Computed values

r²SCAN+rVV10 with HSE06 band edges gives P-3m1 CaMg2Sb2(0001) on top of Fm-3m Cs2GeF6(111) a VBM of CaMg2Sb2 relative to Cs2GeF6 of 7.01 eV and a CBM of CaMg2Sb2 relative to Cs2GeF6 of -0.610 eV. r²SCAN+rVV10 with HSE06 band edges gives F-43m BN(111)A on top of C2/c ZnSiO3(100), lattice match 2 a VBM of BN relative to ZnSiO3 of 2.58 eV and a CBM of BN relative to ZnSiO3 of 2.82 eV. r²SCAN+rVV10 with HSE06 band edges gives R-3 CrBr3(0001) on top of P63mc ZnO(0001)A a VBM of CrBr3 relative to ZnO of -1.28 eV and a CBM of CrBr3 relative to ZnO of -0.797 eV. r²SCAN+rVV10 with HSE06 band edges predicts that P-3m1 MgBe2N2(0001) on Fd-3m Ge(111), fit 2 has a VBM of MgBe2N2 relative to Ge of -1.89 eV and a CBM of MgBe2N2 relative to Ge of 2.86 eV. r²SCAN+rVV10 with HSE06 band edges gives Fm-3m PbS(100) on top of R-3m KSmS2(10-14) (remark: 4f levels left out) a VBM of PbS relative to KSmS2 of 1.47 eV and a CBM of PbS relative to KSmS2 of -1.18 eV. r²SCAN+rVV10 with HSE06 band edges predicts that P-3m1 SrZn2P2(10-11) on top of Fm-3m MgS(100) has a VBM of SrZn2P2 relative to MgS of 1.91 eV and a CBM of SrZn2P2 relative to MgS of -0.484 eV. r²SCAN+rVV10 with HSE06 band edges predicts that Amm2 BaTiO3(100) on top of Pm-3m SrTiO3(110), lattice match 4 has a VBM of BaTiO3 relative to SrTiO3 of 0.203 eV and a CBM of BaTiO3 relative to SrTiO3 of 0.383 eV. Experiment gives the interface of SrTiO3 with BaTiO3 a valence band offset of 0 eV (in size). r²SCAN+rVV10 with HSE06 band edges predicts that Fm-3m PbS(100) on top of Fddd Ag2SO4(001) has a VBM of PbS relative to Ag2SO4 of 1.69 eV and a CBM of PbS relative to Ag2SO4 of -1.03 eV. r²SCAN+rVV10 with HSE06 band edges gives P63/mmc WSe2(0001) on top of Fd-3m C(111) a VBM of WSe2 relative to C of 1.39 eV and a CBM of WSe2 relative to C of -2.50 eV. r²SCAN+rVV10 with HSE06 band edges gives I41/amd ZrSiO4(100) on top of F-43m CdSe(110) a VBM of ZrSiO4 relative to CdSe of -2.79 eV and a CBM of ZrSiO4 relative to CdSe of 2.31 eV. r²SCAN+rVV10 with HSE06 band edges predicts that P-3m1 BaMg2Bi2(10-11) on top of Pnma SnSe(100) has a VBM of BaMg2Bi2 relative to SnSe of 1.15 eV and a CBM of BaMg2Bi2 relative to SnSe of 0.741 eV. r²SCAN+rVV10 with HSE06 band edges predicts that P-3m1 MgO2H2(0001) on top of P63/mmc MoS2(0001) has a VBM of MgO2H2 relative to MoS2 of -0.272 eV and a CBM of MgO2H2 relative to MoS2 of 4.83 eV.